DFT-HSE06 predicts that MgCdSTe (R3m) has a calculated band gap Eg of 1.61 eV.
r2SCAN-L gives TiAlC2 (P4/mmm, tetragonal) a cell volume per atom of 9.9 Å^3/atom.
r2SCAN+rVV10 gives Hg5MgSe2Te4 (P3m1) a cell volume per atom of 32.6 Å^3/atom.
DFT (LDA) predicts that Ti3C (Immm, orthorhombic) has a cell volume per atom of 13.8 Å^3/atom.
bond-order (force field) predicts that ordered Cd0.4Zn0.6Te (I-4m2, tetragonal) has a Hill-averaged shear modulus GH of 19.57 GPa, a modulus of elasticity (Hill average) of 51.43 GPa, a C11 of 65.42 GPa, a C12 of 31.29 GPa, a C13 of 39.26 GPa and a C33 of 64.95 GPa.
PET-OMat-S (machine-learned potential) predicts that CsK2InCl6 (R3, rhombohedral) (remark: without LO-TO splitting) has a top zone-centre optical mode of 246 cm^-1.
HSE06+D3(BJ) gives HgSbS3 (Cmc21, orthorhombic) a ΔEf of -0.22 eV atom⁻¹.
DFT-HSE06 gives Ba2CaScSb2 (P-4m2, tetragonal) (remark: doubtful: the average over energy may be far from the value at the Fermi level itself, and can even change the other way) a mean density of states in a window of roughly ±0.4 eV centred on EF of 0.905 states/eV per atom.
r2SCAN0 predicts that MnO (Cmc21, orthorhombic) (-3% biaxial strain in the (001) plane) has a magnetic moment of 0.00 μ_B/atom.
WC predicts that CsBiSeS (Cm, monoclinic) (remark: doubtful: it includes the strain energy of another functional's geometry) has a mixing enthalpy with respect to R3m CsBiSe2 and R3m CsBiS2 of 5.149 meV/atom.
DFT-r2SCAN gives MoSTe (C2/m, monoclinic) (on the lattice of HfSTe) a magnetic moment of 0.65 μ_B/atom.
N12 predicts that Sb3Al3N2As4 (P3m1, trigonal) has a ΔEf of 0.14 eV atom⁻¹.
DFT-HSE06 gives Ca2Ag2SeTeF2 (P4mm, tetragonal) (on the lattice of Sr2Ag2SeTeF2) a min. optical phonon freq. at Γ (imag. as negative) of 35.67 cm^-1.
WC gives ordered Sr2SeBr0.5Cl1.5 (Cm, monoclinic) (remark: doubtful: it includes the strain energy of another functional's geometry) a ΔEf of -2.30 eV atom⁻¹.
vdW-DF gives TaAgPtZn (I-4m2) (on the lattice of TaRhPtZn) a mean density of states in a window of roughly ±0.2 eV centred on EF of 0.354 states/eV per atom and an average band velocity magnitude at EF of 2.758 10⁵ m/s.
rev-vdW-DF2 predicts that ordered InAl0.5Ga0.5Se3 (P1, triclinic) has a me* of 0.14 m₀.